Simulation summary

Measurements on O2Zr (phase not stated) find an electron affinity of 2.4 eV. Calculations on the (110) surface plane of anatase-type O2Zr (film thickness 4.2 Å) with GGA-PBEsol yield an EA of 2.5 eV.